Simulation summary

According to PBE0-D3(BJ)//ωB97X-D3(BJ), the reactant complex of the gas-phase protolysis Pt(CH3)2Cp(OH) + H2O → Pt(CH3)Cp(OH)2 + CH4 (singlet) (remark: not checked against measurements) has an enthalpy relative to the separated reactants at 298 K of -45.5 kJ mol⁻¹. At the ωB97M-V//ωB97X-D3(BJ) level, the homogeneous gas-phase protolytic reaction between TiF$_4$ and CH$_3$OH producing Ti(CH$_3$O)F$_3$ and HF (remark: this method missed its lab check on transition metals' reaction enthalpies) shows a ΔG of reaction at 100 °C and 1 bar of 21.2 kJ mol⁻¹, a ΔG of reaction at 200 °C and 1 bar of 22.2 kJ mol⁻¹, a ΔG of reaction at 300 °C and 1 bar of 23.2 kJ mol⁻¹ and a ΔG of reaction at 400 °C and 1 bar of 24.3 kJ mol⁻¹. According to DFT (r2SCAN), a Ga atom (with a share of the trapped electrons; neighbours O at 1.85, 1.87 and 1.92 Å; nearest metal In at 2.67 Å; 1.46 Å from the defect) at an O vacancy holding one H (charge -1; as H on metal; the missing O was bonded to 1 In, 1 Ga and 1 Zn; nearest metals Ga at 1.5 Å, In at 1.8 Å, Zn at 2.3 Å, In at 3.4 Å and Ga at 3.6 Å) in a-In–Ga–Zn–O with cation ratio In:Ga:Zn = 1:4:1 (remark: such values missed their lab check; a learned potential made the glass; metals trap two of the electrons, and in HSE06 such forms are almost never as stable as charge +1) has a C_Q (e²qQ/h) of ⁷¹Ga of 13.2 MHz and an electric field gradient asymmetry parameter of 0.43. At the r2SCAN+rVV10 level, the band of the bend of OH bonded to Ru (mixed with the torsion of OH bonded to Si; one mode per cell) at the reacting site after the step O-Ru(C5H5)(CO)2* + H2O → O-Ru(OH)(CO)2* + CpH (earlier: RuCpEt(CO)2 binds at O-H and loses Et as C2H6) on (101) surface of α-cristobalite SiO$_2$ with 4.9 Q³ silanols/nm² (1.6 nm² per periodic cell) (remark: such values missed their lab check in r2SCAN+rVV10; the product may have lower forms) shows a harmonic vibrational wavenumber ν̃ of 841 cm⁻¹ and a ν̃_harm with H replaced by ²H of 638 cm⁻¹. According to hybrid DFT (HSE06), a palladium-on-indium substitution in bixbyite In$_2$O$_3$ [Ia$\bar{3}$, #206] (charge 0, spin 1/2, on the In site with 6 O at a mean 2.18 Å, about Ci symmetry, nucleus: O with 1 Pd at 2.06 Å and 3 In at 2.17 to 2.24 Å, 2.06 Å from the atom with the most spin, mean of 2 alike) has an isotropic hyperfine parameter a for ¹⁷O of -14.0 MHz, a ¹⁷O dipolar hyperfine coupling T (A∥ = a$_{iso}$ + 2T) of -3.36 MHz, a nuclear quadrupole coupling constant of ¹⁷O of -4.37 MHz, an asymmetry parameter η of 0.43, a ∫(ρ↑ − ρ↓) dV over the atom's Voronoi cell of 0.016 electrons and a site-projected net spin of s character (PAW sphere) of 0.002 electrons. According to rev-vdW-DF2, the band of the in-plane vibration of H bonded to three Ir (the 2nd highest in wavenumber of 3 such; one mode per cell) at the reacting site after the step SiH3* → SiH2* + H* (earlier: SiH4 dissociates at its bond to H) on bare Ir(111) (1.0 nm² cell) (remark: such values missed their lab check in r2SCAN+rVV10; one H had left the Si atom beforehand, which the equation doesn't show; the product may have lower forms) has a harmonic vibrational wavenumber ν̃ of 416 cm⁻¹. According to hybrid DFT (HSE06), In on Ge's site next to Sb on Ge's site in diamond-cubic Ge [Fd-3m] (in its lowest form at each charge) has a P$_{min}$ (q = 0), lowest principal value of the elastic dipole tensor P$_{ij}$ (P > 0 for expansion) of 9.2 eV, a middle principal value of the elastic dipole tensor P$_{ij}$ at q = 0 (positive = expands the crystal) of 10.4 eV and a maximum eigenvalue of the elastic dipole tensor P$_{ij}$ for q = 0 (positive = expansive) of 10.4 eV. According to LDA on rescaled PBEsol geometries, the step along [-12-10] on the (10-10) surface of hexagonal Co [P6$_3$/mmc, #194] ((30$\bar{3}$1) vicinal slab, no reconstruction, step height 1 layer, terrace width 11.9 Å, short first interlayer spacing on the terrace, second-lowest-energy step-edge termination (PBEsol), minimum coordination number 6 at Co) (remark: the same calculation in r2SCAN+rVV10 missed its lab check) has a formation energy per step-edge period of 734 meV and an E$_{step}$ per unit length of 301.9 meV/Å. At the DFT (PBEsol) level, SrZrO$_3$ perovskite with 2 Na on Sr sites and 1 oxygen vacancy per 8 f.u. (most stable configuration found, stress-free, Pm symmetry) (remark: not checked against measurements) shows an ω$_{min}$ of the optical phonons at Γ (39-atom cell, nonanalytic term excluded) of 56 cm⁻¹ and a highest zone-centre optical phonon frequency in the 39-atom cell without LO-TO splitting of 832 cm⁻¹. According to HSEsol, a defect pair of an yttrium-on-hafnium substitution and a tin-on-hafnium substitution in monoclinic HfO$_2$ [P2$_1$/c, #14] (ground-state structure at each charge state q) (remark: not checked against measurements) has a defect relaxation volume for q = 0 of 8.6 Å^3. At the CCSD(T)//ωB97X-D3(BJ) level, the gas-phase dissociative electron attachment e⁻ + GeH3(OtBu) → GeH3⁻ + OtBu (remark: not checked against measurements) shows a thermodynamic threshold energy at 0 K of 2.22 eV. According to DFT (r2SCAN), interstitial Ru at the 30° Shockley partial in cubic Si [Fd$\bar{3}$m, #227] (Burgers vector 1/6⟨112⟩, line along ⟨110⟩, glide plane (111), core structure: glide set, with its core atoms paired along the line, one defect per 15.4 Å of line) (remark: this method missed its lab check) has a binding energy to the dislocation (positive = attractive) at a Fermi level 0.14 eV above the VBM of 0.45 eV and a binding energy to the dislocation (positive = attractive) at a Fermi level 0.73 eV above the VBM of 0.57 eV.